{"formula": "Pd₂BaGe₂", "sg": "I4/mmm, tetragonal", "xc": "r2SCAN meta-GGA", "density [g/cm³]": 7.38, "cohesive energy [eV/atom]": 4.29, "states at Fermi level [per eV per atom]": 0.547}